Calculated properties

orthorhombic Y2AuSi3 (Fddd, #70); DFT (r2SCAN); ratio of the second-largest to the largest principal plasma energy 0.96; solar absorptivity of a planar surface 49 %; visible light transmission (VLT) at 10 nm film thickness 21 %; Q_LSP (−ε′/ε″) at 633 nm 0.00; R(633 nm) 52 %; polarization contrast in reflectance at 633 nm 2 points
orthorhombic FeCo2B (Pnma, #62); DFT (r2SCAN); ratio of the second-largest to the largest principal plasma energy 0.99; solar absorptivity of a planar surface 38 %; visible light transmission (VLT) at 10 nm film thickness 18 %; Q_LSP (−ε′/ε″) at 633 nm 0.11; R(633 nm) 61 %; polarization contrast in reflectance at 633 nm 1 points
orthorhombic Mn3Sn2 (Pnma, #62); DFT (r2SCAN); ratio of the second-largest to the largest principal plasma energy 0.99; solar absorptivity of a planar surface 40 %; visible light transmission (VLT) at 200 nm film thickness 0.00 %; Q_LSP (−ε′/ε″) at 555 nm 0.30; R(555 nm) 55 %; polarization contrast in reflectance at 555 nm 2 points
Heusler ScPd2In (Fm-3m, #225); DFT (r2SCAN); ratio of the second-largest to the largest principal plasma energy 1; solar absorptivity of a planar surface 39 %; visible light transmission (VLT) at 10 nm film thickness 53 %; Q_LSP (−ε′/ε″) at 800 nm 1.666; R(800 nm) 79 %; polarization contrast in reflectance at 800 nm 0 points
monoclinic La5Pd5Cu2 (C2/m, #12); DFT (r2SCAN); ratio of the second-largest to the largest principal plasma energy 0.95; solar absorptivity of a planar surface 44 %; visible light transmission (VLT) at 10 nm film thickness 35 %; Q_LSP (−ε′/ε″) at 633 nm 0.18; R(633 nm) 52 %; polarization contrast in reflectance at 633 nm 2 points
monoclinic SbTeSe4 (P2/m, #10); r2SCAN+rVV10; ratio of the second-largest to the largest principal plasma energy 0.93; solar absorptivity of a planar surface 56 %; visible light transmission (VLT) at 10 nm film thickness 19 %; Q_LSP (−ε′/ε″) at 633 nm 0.00; R(633 nm) 47 %; polarization contrast in reflectance at 633 nm 6 points
trigonal Co3Al2Si (P-3m1, #164); DFT (r2SCAN); ratio of the second-largest to the largest principal plasma energy 1; solar absorptivity of a planar surface 50 %; visible light transmission (VLT) at 200 nm film thickness 0.00 %; Q_LSP (−ε′/ε″) at 555 nm 0.00; R(555 nm) 39 %; polarization contrast in reflectance at 555 nm 1 points
trigonal Mo2C (dimolybdenum carbide) (P-31m, #162); r2SCAN+rVV10; ratio of the second-largest to the largest principal plasma energy 1; solar absorptivity of a planar surface 38 %; visible light transmission (VLT) at 10 nm film thickness 18 %; Q_LSP (−ε′/ε″) at 633 nm 0.00; R(633 nm) 57 %; polarization contrast in reflectance at 633 nm 3 points
orthorhombic CaZn (Cmcm, #63); DFT (r2SCAN); ratio of the second-largest to the largest principal plasma energy 0.81; solar absorptivity of a planar surface 25 %; visible light transmission (VLT) at 10 nm film thickness 47.9 %; Q_LSP (−ε′/ε″) at 555 nm 1.46; R(555 nm) 71 %; polarization contrast in reflectance at 555 nm 16 points
Zr4InC3 (P63/mmc); DFT (r2SCAN); ratio of the second-largest to the largest principal plasma energy 1; solar absorptivity of a planar surface 49 %; visible light transmission (VLT) at 10 nm film thickness 26 %; Q_LSP (−ε′/ε″) at 633 nm 0.00; R(633 nm) 50 %; polarization contrast in reflectance at 633 nm 1 points
tetragonal Li3IrIn4 (I4/mmm, #139); r2SCAN+rVV10; ratio of the second-largest to the largest principal plasma energy 1; solar absorptivity of a planar surface 41 %; Q_LSP (−ε′/ε″) at 300 nm 0.46
orthorhombic BaMg5Au2 (Immm, #71); DFT (r2SCAN); ratio of the second-largest to the largest principal plasma energy 0.79; solar absorptivity of a planar surface 27 %; visible light transmission (VLT) at 10 nm film thickness 33 %; Q_LSP (−ε′/ε″) at 633 nm 1.05; R(633 nm) 73 %; polarization contrast in reflectance at 633 nm 9 points